Within hybrid DFT (HSE06), ScYN2 (P4/mmm) (remark: doubtful: it includes the strain energy of another functional's geometry) is found to have a mixing energy relative to ScN and YN in the Fm-3m structure of 98.43 meV per atom.